DFT results

[B(C₃H₃O₄)(OH)₂(H₂O)](aq), tetrahedral, singlet, ligand bound by 1 carboxyl O, protonated at carboxyl O; ligand, in any protonation state: malonate; B3LYP-D4/C-PCM with 12 explicit outer waters; average B–O bond distance for coordinated carboxy groups: 1.514 Å; B–O(H) bond length (avg.): 1.434 Å; ⟨r(B–OH2)⟩: 1.535 Å; number of H-bonds donated by the solute to the outer waters: 3; number of H-bonds accepted from outer-shell waters: 5